With DFT-r2SCAN, we obtain for BaBi(PO₄)₂ (P3̄) a closest P–O contact distance of 1.52 Å, a closest Bi–O contact distance of 2.24 Å and a closest Ba–O contact distance of 2.95 Å.
With r2SCAN+rVV10, we obtain for Ba₄Mn₂S₄I₅ (C2) a closest Mn–S contact distance of 2.24 Å, a closest Ba–S contact distance of 3.12 Å and a closest Ba–I contact distance of 3.52 Å.
Calculations on Zr₃CoP₂ (P2₁/m) with DFT-r2SCAN yield a closest Co–P contact distance of 2.20 Å, a closest Zr–Co contact distance of 2.51 Å and a closest Zr–P contact distance of 2.66 Å.
With r2SCAN+rVV10, we obtain for C₁₂H₁₄IN₆O₂S (P1̄) a closest H–N contact distance of 1.02 Å, a closest C–H contact distance of 1.08 Å, a closest C–N contact distance of 1.33 Å, a minimum C–C interatomic distance of 1.38 Å, a closest O–S contact distance of 1.45 Å and a closest H–I contact distance of 2.56 Å.
Calculations on CrCo (Pm3̄m) with DFT-r2SCAN yield a closest Cr–Co contact distance of 2.46 Å.
Calculations on Co₃TeO₈ (C2/m) with r2SCAN+U+rVV10 yield a closest Co–O contact distance of 1.84 Å and a closest Te–O contact distance of 1.93 Å.
With r2SCAN+rVV10, we obtain for RbMnS2 (C2/c) a closest Mn–S contact distance of 2.18 Å and a closest Rb–S contact distance of 3.40 Å.
With DFT-r2SCAN, we obtain for CaNiN (P4/mmm) a closest Ni–N contact distance of 1.76 Å and a closest Ca–N contact distance of 2.52 Å.
With DFT-r2SCAN, we obtain for Ca₆MgRh₂ (Immm) a minimum Rh–Rh interatomic distance of 2.76 Å, a closest Ca–Rh contact distance of 2.78 Å, a closest Mg–Rh contact distance of 2.78 Å and a closest Ca–Mg contact distance of 3.36 Å.
Calculations on Y₃RhN (Cmcm) with DFT-r2SCAN yield a closest Y–N contact distance of 2.43 Å and a closest Y–Rh contact distance of 2.82 Å.
Calculations on Ba₂RhZn (P6₃/mmc) with r2SCAN+rVV10 yield a closest Rh–Zn contact distance of 2.55 Å.
With DFT-r2SCAN, we obtain for Zr6BCl14 (Cmce) a closest Zr–B contact distance of 2.30 Å and a closest Zr–Cl contact distance of 2.51 Å.
With r2SCAN+rVV10, we obtain for BaIrGe (P4/nmm) a closest Ir–Ge contact distance of 2.47 Å and a closest Ba–Ge contact distance of 3.33 Å.
Calculations on La₆SnO₁₂ (P1̄) with DFT-r2SCAN yield a closest Sn–O contact distance of 2.09 Å, a closest La–O contact distance of 2.33 Å and a minimum O–O interatomic distance of 2.42 Å.
With r2SCAN+U, we obtain for HoVO₃ (P2₁/c) a closest V–O contact distance of 1.97 Å and a closest Ho–O contact distance of 2.23 Å.
With DFT-r2SCAN, we obtain for Ba₄Pd₂In₃ (C2/m) a closest Pd–In contact distance of 2.80 Å and a closest Ba–Pd contact distance of 3.24 Å.